Within r2SCAN+rVV10, C<sub>14</sub>H<sub>13</sub>Cl<sub>2</sub>NO<sub>3</sub> (No. 2) is found to have a mean C Bader volume of 9.2 Å3, a mean H Bader volume of 6.2 Å3, a mean O Bader volume of 15.0 Å3, a mean N Bader volume of 13.4 Å3 and a mean Cl Bader volume of 31.4 Å3.

HgTlAsS<sub>3</sub> (No. 64) was studied in r2SCAN+rVV10, where its mean Tl Bader volume equals 28.6 Å3, its mean Hg Bader volume equals 22.8 Å3, its mean As Bader volume equals 20.5 Å3 and its mean S Bader volume equals 26.2 Å3.

Tl<sub>3</sub>ScAs<sub>2</sub>O<sub>8</sub> (No. 164) was studied in r²SCAN, where its mean Tl Bader volume equals 27.3 Å3, its mean Sc Bader volume equals 8.4 Å3, its mean As Bader volume equals 7.3 Å3 and its mean O Bader volume equals 15.3 Å3.

Within r2SCAN+rVV10, C7H17NO7S (P-1) is found to have a mean C Bader volume of 7.1 Å3, a mean H Bader volume of 4.5 Å3, a mean O Bader volume of 15.9 Å3, a mean N Bader volume of 9.6 Å3 and a mean S Bader volume of 5.1 Å3.

CrHgPoO<sub>6</sub> (No. 15) was studied in r²SCAN, where its mean Hg Bader volume equals 22.9 Å3, its mean Cr Bader volume equals 6.3 Å3, its mean Po Bader volume equals 16.2 Å3 and its mean O Bader volume equals 14.6 Å3.

Ca2YCu9 (R-3m) was studied in r²SCAN, where its mean Ca Bader volume equals 13.3 Å3, its mean Y Bader volume equals 15.7 Å3 and its mean Cu Bader volume equals 16.2 Å3.

ZrNpSr<sub>2</sub>O<sub>6</sub> (No. 12) was studied in r2SCAN+U, where its mean Sr Bader volume equals 17.2 Å3, its mean Np Bader volume equals 16.1 Å3, its mean Zr Bader volume equals 10.1 Å3 and its mean O Bader volume equals 14.9 Å3.

ThRb<sub>2</sub>I<sub>4</sub>Br<sub>2</sub> (No. 12) was studied in r2SCAN+rVV10, where its mean Rb Bader volume equals 32.0 Å3, its mean Th Bader volume equals 22.0 Å3, its mean I Bader volume equals 53.2 Å3 and its mean Br Bader volume equals 42.0 Å3.

Within r²SCAN, Nb8Ir (Fmmm) is found to have a mean Nb Bader volume of 16.7 Å3 and a mean Ir Bader volume of 23.0 Å3.

Within r²SCAN, TaNb3S6 (P6322) is found to have a mean Ta Bader volume of 14.0 Å3, a mean Nb Bader volume of 13.4 Å3 and a mean S Bader volume of 21.5 Å3.

Within r²SCAN, ZnNi<sub>5</sub>Te (No. 123) is found to have a mean Ni Bader volume of 11.8 Å3, a mean Zn Bader volume of 10.6 Å3 and a mean Te Bader volume of 20.9 Å3.

Within r²SCAN, Ti<sub>2</sub>Zr<sub>2</sub>Sc (No. 127) is found to have a mean Sc Bader volume of 14.2 Å3, a mean Zr Bader volume of 23.8 Å3 and a mean Ti Bader volume of 22.4 Å3.

Within r²SCAN, AuY<sub>4</sub>C<sub>2</sub>Sb (No. 187) is found to have a mean Y Bader volume of 15.2 Å3, a mean Au Bader volume of 31.1 Å3, a mean C Bader volume of 20.9 Å3 and a mean Sb Bader volume of 36.7 Å3.

Y3CuSnSe7 (P63) was studied in r²SCAN, where its mean Y Bader volume equals 15.8 Å3, its mean Cu Bader volume equals 15.1 Å3, its mean Sn Bader volume equals 18.6 Å3 and its mean Se Bader volume equals 30.4 Å3.

Within r2SCAN+rVV10, SnIn<sub>3</sub>La<sub>2</sub>Te<sub>6</sub> (No. 12) is found to have a mean La Bader volume of 23.8 Å3, a mean In Bader volume of 27.4 Å3, a mean Sn Bader volume of 27.1 Å3 and a mean Te Bader volume of 42.4 Å3.

GaY<sub>4</sub>TeS<sub>2</sub> (No. 10) was studied in r²SCAN, where its mean Y Bader volume equals 16.4 Å3, its mean Ga Bader volume equals 34.1 Å3, its mean Te Bader volume equals 37.7 Å3 and its mean S Bader volume equals 29.0 Å3.